Calculated properties

Crystal, Space group, Case, Method, Remark, Result
Cu substitution for Si at the Si-terminated CoSi2(111) ∥ N-terminated wurtzite AlN(000-1) CSL interface, -, "optimal segregation site, A = 1.10 nm² per solute, coincidence lattice of 9:13 surface meshes, azimuthal rotation 13.9°, AlN strained by 0.7% and 0.7%", DFT-r2SCAN, "an idealized interface, with no sites tried inside the AlN", Voronoi cell volume of the Cu solute 13.2 Å^3
monoclinic ZrO2, P21/c, "Hf on Zr's site next to La on Zr's site, charge 0, spin 1/2, about C1 symmetry, nucleus: Zr with 7 O at 2.03 to 2.33 Å, 3.9 Å from the atom with the most spin", r2SCAN on HSE06 geometries, "a lower, rearranged state exists; the isotropic part is numerically unsure by about 3 MHz; the isotropic part lacks core polarization; in a test radical the isotropic part was over 25% off the all-electron value", isotropic ⁹¹Zr HFCC -3.34 MHz
zinc-blende ZnSe, -, "complex of substitutional Al on the Zn site and substitutional In on the Zn site (AlZn–InZn), charge 0, Cs symmetry, local vibrational mode: the 2nd highest of 3", HSE06 at r2SCAN's lattice, -, vibrational wavenumber in the harmonic approximation using a cell with 64 sites and a single k point 336 cm^-1
diamond cubic Si, Fd-3m, "Au on Si's site next to Bi on Si's site, in its lowest form at each charge", DFT-HSE06, -, "lowest principal value of the force dipole tensor at defect charge q = -1, Fermi level at the top of the valence band (positive when it dilates the crystal) 6.3 eV; median eigenvalue of Pij for q = -1 and EF = Ev (positive = lattice expansion) 12.6 eV; maximum eigenvalue of the elastic dipole tensor Pij for q = -1 and EF = E_VBM (positive = expansive) 15.3 eV"
bare W(110) slab, -, "Cl atom (bonded to 3 W of the surface) of the adsorbed product of the step AlCl3 → AlCl2* + Cl*, areal coverage of 0.88 per square nanometer", r2SCAN ΔSCF on r2SCAN+rVV10 geometries, not checked against measurements; the product may have lower forms, "BE(Cl 2p3/2) + Φ(adsorbate-free surface) − BE(Cl 2p3/2, Cl bonded to Al in AlCl3 gas) -1.94 eV; Cl 2p3/2 BE shift, initial-state part (adsorbate-free surface WF added, reference: Cl bonded to Al in gas-phase AlCl3) 1.49 eV; Cl 2p3/2 BE shift due to final-state effects, referenced to Cl bound to Al in AlCl3 vapor (WF of the adsorbate-free surface added to the BE) -3.43 eV"
interstitial O near the interfaces of the Hf0.5Zr0.5O2/SiO2 stack on Si(001), -, "in amorphous SiO2, 0.9 Å from interface 1 (SiO2 on the top Si(001) surface), bonded to 2 Si for q = +1 and 2 Si for q = -2", DFT-HSE06, one site in one model; its rebonding leaves an atom further out short of a bond; the defect moves or rebonds away from this site; not converged with the cell's size; its depth differs with its charge; this method missed its lab check, effective Hubbard correlation energy U of the defect at charge -1 -2.03 eV
α-Al2O3, R-3c, "Be on Al's site, charge +1, spin 1, about C1 symmetry, nucleus: O with 3 Al at 1.81 to 1.86 Å, 2.63 Å from the atom with the most spin", DFT-HSE06, -, ¹⁷O isotropic hyperfine coupling constant -4.88 MHz; anisotropic ¹⁷O hyperfine coupling constant b (A∥ = a + 2b) -3.88 MHz; ¹⁷O quadrupolar coupling constant CQ 3.37 MHz; EFG asymmetry parameter η 0.16; net unpaired spin inside the atomic Voronoi polyhedron 0.054 electrons; atomic s spin population ρs (PAW sphere) 0.002 electrons
amorphous Ga-Zn mixed oxide with a molar Ga-to-Zn ratio of 1:2, -, "O atom (bonded to 1 Ga and 2 Zn; 3.38 Å from the defect) at an O vacancy (charge 0; the missing O was bonded to 1 Ga and 3 Zn; nearest metals Zn at 1.4 Å, Ga at 1.7 Å, Zn at 1.9 Å, Zn at 2.4 Å and Zn at 3.4 Å)", LAK on r2SCAN geometries, such values missed their lab check; a learned potential made the glass, NQCC C_Q for ¹⁷O 4.41 MHz
the gas-phase protolysis InCp + CH3OH → In(CH3O) + CpH, -, -, ωB97X-D3(BJ), -, activation entropy at 298 K and 1 bar relative to the separated reactants on the singlet surface -139.8 J/(mol K); zero-point energy correction to the activation enthalpy from separated reactants (singlet pathway) -10.2 kJ/mol
cubic indium(III) phosphide, "F-43m, No. 216", "complex of substitutional S on the P site and H in an interstitial position (S_P–H_i), charge 0, C3v symmetry, local vibrational mode: the 2nd highest of 4 found about its light atoms, a bend or wag of H across its bond to In, 2-fold degenerate", PBEsol at r2SCAN's lattice, the structure may be metastable in r2SCAN, vibrational wavenumber in the harmonic approximation using a cell with 64 sites and a single k point 692 cm^-1
(101)-oriented alpha-cristobalite SiO2 with a silanol number of 4.9 OH/nm2 (all single silanols), -, "reaction Sn-O-H* + SiCl4 → Sn-O-SiCl3* + HCl (next cycle's ligand exchange; following O-H* + SnCl4 → O-SnCl3* + HCl and then O-SnCl3* + H2O → O-SnCl2(OH)* + HCl and then O-SnCl2(OH)* + H2O → O-SnCl(OH)2* + HCl and then O-SnCl(OH)2* + H2O → O-Sn(OH)3* + HCl; the grafted Sn is bonded to one O and one OH of the surface), slab area 1.63 nm² per cell", r2SCAN+rVV10, not checked against measurements; the starting surface has a lower form, "adsorption energy E_ads of the reactant (negative = exothermic) -0.53 eV; reaction energy from separated reactants to separated products -0.60 eV; ΔE_rxn (separated reactants → separated products, best site found) -0.66 eV; energy of reaction with all products still adsorbed, relative to the isolated reactants -0.91 eV; energy change on desorption of the product molecule (adsorbed → gas) 0.30 eV"
copper, "Fm-3m, No. 225", "substitutional-interstitial Co-C pair (Co on the Cu site), cell with 108 lattice sites, defect–defect distance 1.77 Å, 4 bridging host atoms, C 5-fold coordinated to Cu", DFT-r2SCAN, the functionals find different magnetic states; a lower filling of the d orbitals may be missing, magnetic moment on the Co atom 1.16 Bohr magnetons; magnetic moment on the C atom 0.02 Bohr magnetons